Simulation summary

* interstitial Be in amorphous Ta75Si25, relaxed from the largest voids, site-averaged: PBEsol on r2SCAN geometries (remark: the same calculation in r2SCAN missed its lab check; a learned potential made the glass; single hops understate the barrier to diffusion) barrier of the easiest single hop 1.12 eV, solution energy at the easiest hop's saddle (against bulk Be) 1.25 eV